## KY3F10 (Fm-3m, cubic), H interstitial defect
DD-RSH-CAM results
(+1/−1) transition level above the valence band: 8.73 eV
(+1/−1) transition level below the conduction band: 4.14 eV

## γ-Sr2GeSe4, Se monovacancy, 8c position, (x, y, z) = (0.06, 0.28, 0.14), growth chemical potentials minimizing the defect's E_form
r2SCAN+rVV10 with HSE06 band edges results
remark: further charges may be stable
formation energy at the VBM for charge state +2: 0.01 eV
formation energy at the VBM for charge state +1: 0.71 eV
formation energy at the VBM for charge state 0: 1.58 eV